Q: What does r²SCAN give for a Ga atom (bonded to 5 O; to 4 O without the defect; 3.92 Å from the defect) at interstitial H (charge -1; as a hydroxyl; nearest metals Zn at 2.3 Å, Zn at 2.4 Å, In at 2.6 Å, Ga at 2.6 Å and Ga at 2.7 Å) in amorphous In-Ga-Zn oxide (In:Ga:Zn = 2:3:1) (remark: such values missed their lab check; a learned potential made the glass; metals trap two of the electrons, and in HSE06 such forms are almost never as stable as charge +1; includes a lasting rearrangement of the glass; the sign means little, as η is near 1)?
A: The ⁷¹Ga quadrupole coupling constant (C_Q) is -15.8 MHz and the electric field gradient asymmetry parameter is 0.98.

Task: estimate the HSE06 on r²SCAN geometries result for a Ga atom (bonded to 4 O; 3.76 Å from the defect) at interstitial H (charge -1; as a hydroxyl; nearest metals Ga at 2.4 Å, Ga at 2.5 Å, Ga at 2.6 Å, Ga at 3.1 Å and Ga at 3.2 Å) in a-GaZnO (Ga:Zn = 5:1) (remark: such values missed their lab check; a learned potential made the glass; metals trap two of the electrons; includes a lasting rearrangement of the glass).
Answer: ⁷¹Ga quadrupole coupling constant (C_Q) -18.2 MHz

Task: estimate the LAK on r²SCAN geometries result for a Ga atom (bonded to 4 O; to 5 O without the defect; 2.72 Å from the defect) at interstitial H (charge -1; as a hydroxyl; nearest metals Ga at 2.3 Å, Zn at 2.5 Å, Ga at 2.7 Å, Zn at 2.8 Å and Ga at 2.9 Å) in a-GaZnO (Ga:Zn = 2:1) (remark: such values missed their lab check; a learned potential made the glass; metals trap two of the electrons).
Answer: ⁷¹Ga quadrupole coupling constant (C_Q) -13.9 MHz

Q: What does HSE06 on r²SCAN geometries give for a Ga atom (bonded to 4 O; 3.95 Å from the defect) at interstitial H (charge -1; as a hydroxyl; nearest metals Ga at 2.4 Å, In at 2.8 Å, Zn at 2.9 Å, Zn at 3.0 Å and Ga at 3.6 Å) in amorphous In-Ga-Zn oxide (In:Ga:Zn = 3:2:1) (remark: such values missed their lab check; a learned potential made the glass; it may ionize in a larger cell; metals trap two of the electrons, and in HSE06 such forms are almost never as stable as charge +1; includes a lasting rearrangement of the glass)?
A: The ⁷¹Ga quadrupole coupling constant (C_Q) is 9.6 MHz.

Q: What does r²SCAN give for a Ga atom (with a share of the trapped electrons; neighbours O at 1.85, 1.88 and 2.09 Å; nearest metal Ga at 2.52 Å; 1.67 Å from the defect) at an O vacancy holding one H (charge -1; as H on metal; the missing O was bonded to 2 Ga and 1 Zn; nearest metals Ga at 1.2 Å, Ga at 1.7 Å, Zn at 2.7 Å, Ga at 3.5 Å and Zn at 3.6 Å) in a-GaZnO (Ga:Zn = 1:1) (remark: such values missed their lab check; a learned potential made the glass; metals trap two of the electrons)?
A: The ⁷¹Ga quadrupole coupling constant (C_Q) is 28.3 MHz and the electric field gradient asymmetry parameter is 0.58.

Task: estimate the r²SCAN result for a Ga atom (bonded to 5 O; 2.79 Å from the defect) at interstitial H (charge +1; as a hydroxyl; nearest metals Ga at 2.4 Å, Ga at 2.5 Å, Ga at 2.8 Å, Ga at 3.0 Å and Ga at 3.1 Å) in non-crystalline Ga2O3 (remark: such values missed their lab check; a learned potential made the glass; includes a lasting rearrangement of the glass).
Answer: ⁷¹Ga quadrupole coupling constant (C_Q) -16.3 MHz and electric field gradient asymmetry parameter 0.70

Q: What does LAK on r²SCAN geometries give for a Ga atom (bonded to 5 O; to 4 O without the defect; 2.70 Å from the defect) at interstitial H (charge -1; as a hydroxyl; nearest metals Zn at 2.4 Å, Ga at 2.4 Å, Ga at 2.4 Å, Ga at 2.5 Å and Ga at 2.7 Å) in amorphous In-Ga-Zn-O (In:Ga:Zn = 1:4:1) (remark: such values missed their lab check; a learned potential made the glass; metals trap two of the electrons, and in HSE06 such forms are almost never as stable as charge +1; includes a lasting rearrangement of the glass)?
A: The ⁷¹Ga quadrupole coupling constant (C_Q) is -9.5 MHz.

Q: What does LAK on r²SCAN geometries give for a Ga atom (neighbours O at 1.88, 1.93, 1.93 and 1.94 Å; H at 1.68 Å; nearest metal Ga at 3.05 Å; 1.68 Å from the defect) at an O vacancy holding one H (charge -1; as H on metal; the missing O was bonded to 1 In, 2 Ga and 1 Zn; nearest metals Zn at 1.9 Å, Ga at 1.9 Å, In at 2.5 Å, Ga at 2.9 Å and Ga at 3.1 Å) in non-crystalline InGaZnO4 (remark: such values missed their lab check; a learned potential made the glass; it may ionize in a larger cell; metals trap two of the electrons, and in HSE06 such forms are almost never as stable as charge +1; includes a lasting rearrangement of the glass)?
A: The ⁷¹Ga quadrupole coupling constant (C_Q) is 16.2 MHz and the electric field gradient asymmetry parameter is 0.02.

Q: What does LAK on r²SCAN geometries give for a Ga atom (bonded to 4 O; 3.55 Å from the defect) at an O vacancy holding one H (charge -1; as H on metal; the missing O was bonded to 2 In and 1 Ga; nearest metals Ga at 1.5 Å, In at 2.0 Å, In at 2.6 Å, In at 3.2 Å and Ga at 3.2 Å) in a-InGaO (In:Ga = 2:1) (remark: such values missed their lab check; a learned potential made the glass; it may ionize in a larger cell; metals trap two of the electrons, and in HSE06 such forms are almost never as stable as charge +1)?
A: The ⁷¹Ga quadrupole coupling constant (C_Q) is 16.8 MHz.

Q: What does LAK on r²SCAN geometries give for a Ga atom (bonded to 6 O; 3.73 Å from the defect) at an O vacancy holding one H (charge +1; as H on metal; the missing O was bonded to 2 In and 1 Ga; nearest metals Ga at 1.9 Å, In at 2.7 Å, Ga at 3.0 Å, Ga at 3.2 Å and In at 3.2 Å) in a-InGaO (In:Ga = 1:2) (remark: such values missed their lab check; a learned potential made the glass)?
A: The ⁷¹Ga quadrupole coupling constant (C_Q) is 15.5 MHz.

Task: estimate the HSE06 on r²SCAN geometries result for a Ga atom (bonded to 4 O; 3.20 Å from the defect) at an O vacancy holding one H (charge -1; as H on metal; the missing O was bonded to 2 In and 1 Ga; nearest metals Ga at 1.5 Å, In at 1.8 Å, In at 2.3 Å, Ga at 3.0 Å and Ga at 3.3 Å) in a-InGaO (In:Ga = 1:1) (remark: such values missed their lab check; a learned potential made the glass; it may ionize in a larger cell; metals trap two of the electrons, and in HSE06 such forms are almost never as stable as charge +1).
Answer: ⁷¹Ga quadrupole coupling constant (C_Q) 24.2 MHz

Task: estimate the r²SCAN with semicore states result for a Ga atom (bonded to 4 O at 1.81 to 1.86 Å) in amorphous In-Ga-Zn oxide (In:Ga:Zn = 2:1:3) (defect-free, quenched sample 5) (remark: such values missed their lab check; a learned potential made the glass).
Answer: ⁷¹Ga quadrupole coupling constant (C_Q) 19.9 MHz